DFT results

Formula	Space group	Method	Remark	Result
B1 aluminium nitride	-	DFT-PBE	-	relative energy vs. the wurtzite polymorph 172.1 meV atom⁻¹
MnAg2GeSe4	I-42m	DFT (LDA)	not the ground state; doubtful: it includes the strain energy of another functional's geometry	heat of formation 0.05 eV atom⁻¹